crystal	symmetry	functional	result
SrN2I2	C2/m	r2SCAN+rVV10	a-axis hole effective mass 1.6 m_0; b-axis hole effective mass 2.2 m_0
Au2Sn2Sr	I4/mmm	r2SCAN	imaginary part of the interband dielectric function at 3 eV 13; imaginary part of the interband dielectric function at 5 eV 5.5
InIrLa	C2/m	r2SCAN	heat of formation -0.76 eV per atom
NiPd(BO3)2	R-3	r2SCAN+U	VB1–VB2 splitting in the spin channel of the VBM 0.00 eV
Ti8PtAu3	P4/mmm	r2SCAN	nearest-neighbour bond length d(Ti–Pt) 2.72 angstrom; shortest Ti–Ti distance 2.79 angstrom; nearest-neighbour bond length d(Ti–Au) 2.83 angstrom
CSiTa3	Cmcm	r2SCAN	real part of the relative permittivity at 633 nm 0.09; imaginary permittivity ε″ at 633 nm 21
C2NbZr2	C2/m	r2SCAN	bulk elastic modulus 183 GPa
GaRhSr	P4/nmm	r2SCAN	plasma frequency ωp 1.27 eV; vF,rms 2.59 ×10⁵ m/s; product of resistivity and mean free path 86.7 ×10⁻¹⁶ Ω m²; ħω_p,min 1.27 eV; maximum plasma frequency 1.28 eV; product of bulk resistivity and mean free path (ρ0λ) along the optimal axis 85.4 ×10⁻¹⁶ Ω m²